Within r2SCAN+rVV10//rev-vdW-DF2, Ru(cymene)(chd) adsorbed on Ru(10-15) precovered with 5.9 NH per nm² (1.69 nm² cell, chd: 1,3-cyclohexadiene, cymene: p-cymene) (remark: the same calculation in rev-vdW-DF2 missed its lab check on clean surfaces; the layer rearranges into a higher form than its reference, and a lower one may exist; an adsorbate's ring lies on the surface, and has nearly left its metal; an adsorbed state may be short-lived; the search may have missed a lower arrangement of the layer) is found to have a ΔE_ads (negative for stable adsorption) of -2.92 eV and a ΔΔE_ads vs. clean surface (positive = weaker binding) of 3.48 eV.
Within r2SCAN+rVV10//rev-vdW-DF2, SiH(CH3)3 adsorbed on Ir(111) precovered with 2.5 Me-amd per nm² (1.61 nm² cell, Me-amd: N,N'-dimethylacetamidinate) (remark: the same calculation in rev-vdW-DF2 missed its lab check on clean surfaces) is found to have a ΔE_ads (negative for stable adsorption) of -0.65 eV.
RuO4 on clean Ti(0001) (non-dissociative adsorption, θ = 0.84 nm⁻²) was studied in rev-vdW-DF2 (remark: the same calculation in r2SCAN+rVV10 missed its lab check; the program warned about an electronic state; partly dissociated, with a bond stretched by over 18%; at best metastable, as a reacted form is lower in r2SCAN+rVV10), where its binding energy to the surface (negative if bound) equals -11.43 eV.
Within optB88-vdW//rev-vdW-DF2, Al(EtCp)(CH3)2 adsorbed on Al-terminated Ni2Al3(10-11) (remark: the same calculation in rev-vdW-DF2 missed its lab check; an adsorbate's ring lies on the surface, and has nearly left its metal) is found to have a ΔE_ads (negative for stable adsorption) of -2.05 eV and a formation energy (reference species: Al(s), CH4(g), H2(g)) of 5.94 eV.